Q: What does HSE12s give for In4CuO7 in C2/m (pressure: 16 GPa)?
A: The calculated band gap is 0.00 eV.

Task: estimate the LDA result for Pd5ZnBi in P4/mmm.
Answer: calculated band gap 0.00 eV